{"formula": "Ti6Mo2CuNi3", "sg": "I4mm, tetragonal", "xc": "DFT-r2SCAN", "volume [Å³/atom]": 14.3}
{"formula": "Zr3Cu", "sg": "P4/mmm, tetragonal", "xc": "HISS", "remark": "without LO-TO splitting", "highest zone-center phonon [cm-1]": 195}
{"formula": "CsCuSe", "sg": "Cmcm, orthorhombic", "case": "uniaxial [100] strain of +1.2%", "xc": "DFT-r2SCAN", "lattice constant a [Å]": 5.603, "lattice constant b [Å]": 15.43, "lattice constant c [Å]": 5.132, "density [g/cm³]": 4.123, "mean distance to the nearest neighbour [Å]": 2.729, "shortest distance from Se to its first shell of neighbours [Å]": 2.268}
{"formula": "AgAlSeTe", "sg": "Cc", "xc": "rev-vdW-DF2", "hole mass (harmonic mean over directions) [m_e]": 0.264}